Simulation summary

Compound & Case & Functional & Length of the shortest N–Ga bond at the defect center [Å] \\
\hline
beta-Ga$_{2}$O$_{3}$ & N-for-O substitution (NO), -1 charge state, 4-fold coordinated O site, Cs symmetry & PBEsol at r2SCAN's lattice & 1.850 \\